## In3AlAs4 [P-43m], interstitial F, an ordered alloy, with the pure elements as reservoirs
HSE06 hybrid DFT results
remark: a lower state may be missing; not checked against measurements
formation energy (EF = Eg/2): -2.59 eV
thermodynamically stable charge state at EF = E_VBM + Eg/2: -1 e
formation energy at the VBM for charge state +1: -2.51 eV
formation energy at the VBM for charge state -1: -2.07 eV

## SiH adlayer on the Si-terminated Mo5Si3(110) surface, 1.01 nm² surface supercell
rev-vdW-DF2 results
remark: not checked against measurements; at best metastable in rev-vdW-DF2; lies above a mixture of thinner and denser layers in rev-vdW-DF2
average formation energy per adsorbate with respect to SiH4 and H2 gases, 14.9 adsorbates/nm²: 0.07 eV

## amorphous InGaZnO4 with a surface OH density of 6.9 nm⁻², surface Ga atom (bonded to H and 3 O; 0.9 Å below the adsorbate-free surface's top heavy atom) beside reacted trisilylamine (split into H8NSi3 (on O) and H (on Ga)), surface coverage 0.86 nm⁻²
PBEsol ΔSCF on r²SCAN+rVV10 geometries results
remark: its lab check passed, but had no case like this; one small patch, and a learned potential made the glass; the surface is metastable, as it has a lower form; its calibration, in a metal, may not carry over; other products may be lower
binding energy Eb of the gallium 2p3/2 level with respect to the vacuum level of the surface without adsorbates (calibrated to one measured line): 1121.75 eV

## surface reaction AlH3(N(CH3)3)(ads) → AlH3(ads) + N(CH3)3(ads) on Co(0001)
r²SCAN+rVV10//rev-vdW-DF2 results
remark: the same calculation in rev-vdW-DF2 missed its lab check; it probably has a faster way to split; no saddle, and the path may rise further
Ea along the proposed path (from the adsorbed reactant): 1.75 eV
E_max(proposed path) − E(gas-phase reactant): -1.30 eV

## OH-terminated amorphous SiO2 (4.1 OH nm⁻²), tetrakis(dimethylamido)hafnium adsorbed on a full inhibitor layer of tris(dimethylamino)(methyl)silane (bound by SiMe(NMe2)3 + H* → SiC5H15N2* + C2H7N; 1.4 per nm²), 1.45 nm² surface unit cell
r²SCAN+rVV10 results
remark: one patch of a glass that a learned potential made; the slab has a lower form
nearest-neighbor distance from the molecule's H to surface O: 2.28 Å
height of the precursor's Hf relative to the undisturbed layer's topmost non-H atom: 0.6 Å
total Bader charge of the adsorbed molecule: 0.02 e

## amorphous mixed oxide of indium, gallium and zinc in the atomic proportions 1:1:2, O atom (neighbours Ga at 1.95 Å (which has 4 O), In at 2.08 Å (6 O), In at 2.12 Å (5 O), Zn at 2.43 Å (4 O); 2.47 Å from the defect) at interstitial H (charge -1; as H on metal; nearest metals Zn at 1.7 Å, Ga at 1.7 Å, Zn at 2.9 Å, Zn at 3.0 Å and In at 3.3 Å)
r2SCAN meta-GGA results
remark: not checked against measurements; a learned potential made the glass; usually not the lowest form at this charge; includes a lasting rearrangement of the glass; without the cell's charged background, about 0.2 eV higher per unit of positive charge; with the core hole its sign may differ
initial-state ΔBE(O 1s) vs. the O mean in the defect-free film: -0.31 eV
initial-state O 1s core-level binding energy shift relative to the same atom in the defect-free structure: -0.85 eV

## bare Cu(111) following hydrogen adsorption, 1.5 × 10¹⁴ cm⁻² H added, removal of one surface atom as CuH(g), surface unit cell of 0.66 nm²
rev-vdW-DF2//r²SCAN+rVV10 results
remark: not checked against measurements; an upper bound
removal energy at the easiest site found, with any ligands taken from the surface: 3.99 eV

## perovskite SrTiO3:Zr (1 Zr_Ti per 4 f.u.), biaxially strained (111) film, ε = 0%, space group P1
DFT (PBEsol) results
remark: not checked against measurements; for one orientation of the dopants
strain energy relative to the unstrained cell: 0.9 meV per formula unit
in-plane stress (σxx + σyy)/2 (tensile positive): 0.1 GPa